compound & case & functional & result \\
\hline
Zn$_{0.67}$Mg$_{0.33}$O (wurtzite), Sr content 8.33% of cation sites & fully relaxed, single Zn$_{28}$Mg$_{16}$Sr$_{4}$O$_{48}$ SQS & r2SCAN+rVV10 & mean Bader charge on Zn atoms 1.27 e; mean Bader charge on Mg atoms 1.73 e; mean Bader charge on Sr atoms 1.53 e; mean Bader charge on O atoms -1.44 e \\
wurtzite ZnO with Ca on 8.33% of the cation sites & (0001) film at 0% biaxial strain, one quasi-random Zn44Ca4O48 cell & r2SCAN+rVV10 & mean Bader charge on Zn atoms 1.28 e; mean Bader charge on Ca atoms 1.54 e; mean Bader charge on O atoms -1.30 e \\
antipolar orthorhombic Pbca ZrO$_{2}$ with a zinc cation fraction of 3.12% and a compensating oxygen-vacancy concentration of 1.56% of O sites & fully relaxed, single Zr$_{31}$ZnO$_{63}$ SQS & r2SCAN+rVV10 & mean Bader charge on Zn atoms 1.37 e; mean Bader charge on Zr atoms 2.69 e; mean Bader charge on O atoms -1.34 e \\
ZnO:Mg (16.7 cat%), layered hexagonal structure with the layers fixed flat & +2% biaxial strain relative to the wurtzite phase's (0001) plane, one Zn$_{40}$Mg$_{8}$O$_{48}$ SQS cell & r2SCAN+rVV10 & mean Bader charge on Zn atoms 1.30 e; mean Bader charge on Mg atoms 1.74 e; mean Bader charge on O atoms -1.38 e \\
ZnO (wurtzite), Be content 8.33% of cation sites & (0001)-oriented film at 0% biaxial strain, single Zn$_{44}$Be$_{4}$O$_{48}$ special quasirandom structure & r2SCAN+rVV10 & mean Bader charge on Zn atoms 1.29 e; mean Bader charge on Be atoms 1.77 e; mean Bader charge on O atoms -1.33 e \\
ZnO (wurtzite), Be content 8.33% of cation sites & fully relaxed, single Zn$_{44}$Be$_{4}$O$_{48}$ SQS & r2SCAN+rVV10 & mean Bader charge on Zn atoms 1.29 e; mean Bader charge on Be atoms 1.76 e; mean Bader charge on O atoms -1.33 e \\
ZnO:Mg (4.17 cat%), layered hexagonal structure with the layers fixed flat & fully relaxed, single Zn$_{46}$Mg$_{2}$O$_{48}$ SQS & r2SCAN+rVV10 & mean Bader charge on Zn atoms 1.31 e; mean Bader charge on Mg atoms 1.75 e; mean Bader charge on O atoms -1.33 e \\
ZnO (wurtzite), Mg content 33.3% of cation sites & (0001)-oriented film at -2% biaxial strain, single Zn$_{32}$Mg$_{16}$O$_{48}$ special quasirandom structure & r2SCAN+rVV10 & mean Bader charge on Zn atoms 1.28 e; mean Bader charge on Mg atoms 1.73 e; mean Bader charge on O atoms -1.43 e \\
ZnO:Be (41.7 cat%), layered hexagonal structure with the layers fixed flat & fully relaxed, single Zn$_{28}$Be$_{20}$O$_{48}$ SQS & r2SCAN+rVV10 & mean Bader charge on Zn atoms 1.30 e; mean Bader charge on Be atoms 1.76 e; mean Bader charge on O atoms -1.50 e \\
wurtzite-type ZnO with Mg substituting 25% of the cations in c-axis-oriented columns & Zn$_{36}$Mg$_{12}$O$_{48}$ cell at its equilibrium lattice parameters & r2SCAN+rVV10 & mean Bader charge on Zn atoms 1.28 e; mean Bader charge on Mg atoms 1.73 e; mean Bader charge on O atoms -1.39 e \\
cubic zinc-blende ZnO with 50% of the cations substituted by Ca & fully relaxed, single Zn$_{24}$Ca$_{24}$O$_{48}$ SQS & r2SCAN+rVV10 & mean Bader charge on Zn atoms 1.24 e; mean Bader charge on Ca atoms 1.52 e; mean Bader charge on O atoms -1.38 e \\